| Formula | Space group | System | Functional | Remark | Result |
|---|---|---|---|---|---|
| AgCuO | Cmme | +3.6% uniaxial strain along [001] | PBE+D3 | - | E_strained − E_unstrained 0.475 meV/atom; uniaxial stress σ (positive in tension) 0.359 GPa |
| NRu2 | No. 166 | applied [0001]–[1-100] shear of +3.6% | MACE-MPA-0 (machine-learned potential) | - | E_strained − E_unstrained 2.129 meV/atom; stress in shear 1.749 GPa |
| Pb4Sn3Se7 | R-3m | +2% biaxial strain in the (0001) plane | LDA | - | E_strained − E_unstrained 4.975 meV/atom; mean in-plane normal stress in the tension-positive convention 1.476 GPa |
| BiGeSb3Te7 | No. 156 | -2.4% [1-100] uniaxial strain, lateral dimensions fixed | rev-vdW-DF2 | - | E_strained − E_unstrained 5.296 meV/atom; uniaxial stress σ (positive in tension) -2.100 GPa |
| CdMg2O3 | No. 71 | -3% isotropic strain within the (001) plane | PBEsol | - | E_strained − E_unstrained 19.70 meV/atom; mean in-plane normal stress in the tension-positive convention -9.913 GPa |
| aurivilliusite (Hg2IO) | - | -0.8% [100] uniaxial strain | LDA | - | E_strained − E_unstrained 0.303 meV/atom; uniaxial stress σ (positive in tension) -0.465 GPa |
| hcp Al | - | +1% isotropic strain within the (0001) plane | EAM (force field) | - | E_strained − E_unstrained 1.483 meV/atom; mean in-plane normal stress in the tension-positive convention 1.363 GPa |
| Cd4SSe2Te | No. 8 | -1% [010] uniaxial strain | PET-MAD-S 1.6 (machine-learned potential) | - | E_strained − E_unstrained 0.398 meV/atom; uniaxial stress σ (positive in tension) -0.430 GPa |
| CoLaMn | No. 74 | -1.5% isotropic strain within the (001) plane | PET-OMat-S (machine-learned potential) | - | E_strained − E_unstrained 2.481 meV/atom; mean in-plane normal stress in the tension-positive convention -1.629 GPa |
| O2Pt | - | isolated sheet, ε_biax = -1.6% in plane | PBEsol | - | E_strained − E_unstrained 8.946 meV/atom; mean in-plane 2D stress (positive = tensile) -3.025 N/m |
| RhCo | P-6m2 | +1.5% biaxial strain in the (11-20) plane | MACE-MPA-0 (machine-learned potential) | - | E_strained − E_unstrained 7.581 meV/atom; mean in-plane normal stress in the tension-positive convention 6.152 GPa |
| Hg2PdZn | No. 25 | -1.5% isotropic strain within the (001) plane | PET-OMat-S (machine-learned potential) | - | E_strained − E_unstrained 1.375 meV/atom; mean in-plane normal stress in the tension-positive convention -0.881 GPa |
| Mg5O6Zn | No. 12 | -1% isotropic strain within the (001) plane | rigid-ion Morse (force field) | - | E_strained − E_unstrained 2.062 meV/atom; mean in-plane normal stress in the tension-positive convention -3.571 GPa |
| In3P2Sb | No. 119 | -0.5% isotropic strain within the (110) plane | PBE | - | E_strained − E_unstrained 0.269 meV/atom; mean in-plane normal stress in the tension-positive convention -0.315 GPa |
| AlCuPt2 | No. 123 | +3% [110] uniaxial strain, lateral dimensions fixed | EAM (force field) | doubtful: it relaxed to a cell whose proportions differ from the given one's by over 8% | E_strained − E_unstrained 11.17 meV/atom; uniaxial stress σ (positive in tension) 8.226 GPa |
| Sb2SnTe4 | - | isolated sheet, in-plane uniaxial ε = +6%, ⊥ shortest lattice translation | PET-MAD-S 1.6 (machine-learned potential) | - | E_strained − E_unstrained 13.20 meV/atom; uniaxial stress (tension positive) 3.004 N/m |
| ordered Zr0.5Ti0.5Si | No. 11 | +1% isotropic strain within the (100) plane | PET-OMat-S (machine-learned potential) | - | E_strained − E_unstrained 2.942 meV/atom; mean in-plane normal stress in the tension-positive convention 2.815 GPa |
| ilmenite-type MnO3Sn | No. 148 | applied [11-20]–[0001] shear of +0.75% | SevenNet-l3i5 (machine-learned potential) | not the ground state | E_strained − E_unstrained 0.078 meV/atom; stress in shear 0.267 GPa |
| HfNbTi2O8 | Cm | +1.5% biaxial strain in the (001) plane | PBE | - | E_strained − E_unstrained 5.578 meV/atom; mean in-plane normal stress in the tension-positive convention 4.347 GPa |
| Co2Ni3Pd | No. 156 | -4.5% isotropic strain within the (0001) plane | EAM (force field) | - | E_strained − E_unstrained 61.21 meV/atom; mean in-plane normal stress in the tension-positive convention -20.70 GPa |
| AsNbPTa | No. 7 | -0.8% isotropic strain within the (010) plane | PBE | - | E_strained − E_unstrained 3.049 meV/atom; mean in-plane normal stress in the tension-positive convention -3.506 GPa |
| fluorite MgF2 | Fm-3m | -3% uniaxial strain along [110] | PET-OMAD-S (machine-learned potential) | - | E_strained − E_unstrained 1.245 meV/atom; uniaxial stress σ (positive in tension) -1.420 GPa |
| ordered Sn0.375Si0.125Ge0.5 | No. 8 | -1% isotropic strain within the (001) plane | r2SCAN | - | E_strained − E_unstrained 1.974 meV/atom; mean in-plane normal stress in the tension-positive convention -1.193 GPa |
| ordered K0.8Na0.2Cl | No. 166 | -1.2% isotropic strain within the (0001) plane | MACE-MPA-0 (machine-learned potential) | - | E_strained − E_unstrained 0.770 meV/atom; mean in-plane normal stress in the tension-positive convention -0.338 GPa |
| HgS3Zn2 | No. 156 | +0.5% isotropic strain within the (0001) plane | PET-MAD-S 1.6 (machine-learned potential) | - | E_strained − E_unstrained 0.404 meV/atom; mean in-plane normal stress in the tension-positive convention 0.584 GPa |
| S4Se2W3 | - | isolated sheet, ε_biax = +3% in plane | PBEsol | - | E_strained − E_unstrained 26.25 meV/atom; mean in-plane 2D stress (positive = tensile) 4.645 N/m |
| Co3Pd | No. 12 | +1.5% (001) biaxial strain, out-of-plane dimension fixed | MACE-MPA-0 (machine-learned potential) | - | E_strained − E_unstrained 6.872 meV/atom; mean in-plane normal stress in the tension-positive convention 5.762 GPa |
| layered CoLiO2 | No. 166 | +1% isotropic strain within the (0001) plane | PBE | - | E_strained − E_unstrained 1.857 meV/atom; mean in-plane normal stress in the tension-positive convention 3.946 GPa |
| LaMg7 | No. 123 | +1% isotropic strain within the (001) plane | SevenNet-l3i5 (machine-learned potential) | - | E_strained − E_unstrained 0.224 meV/atom; mean in-plane normal stress in the tension-positive convention 0.138 GPa |
| ordered Mo0.5W0.5O3 | No. 99 | -0.8% isotropic strain within the (001) plane | SevenNet-0 (machine-learned potential) | - | E_strained − E_unstrained 2.481 meV/atom; mean in-plane normal stress in the tension-positive convention -3.328 GPa |
| Ba2O6SnTi | No. 123 | -1% isotropic strain within the (001) plane | rigid-ion Morse (force field) | - | E_strained − E_unstrained 2.210 meV/atom; mean in-plane normal stress in the tension-positive convention -2.679 GPa |
| Ge5SiN8 | R-3m | -1.6% biaxial strain in the (0001) plane | PET-OMat-S (machine-learned potential) | - | E_strained − E_unstrained 9.743 meV/atom; mean in-plane normal stress in the tension-positive convention -10.39 GPa |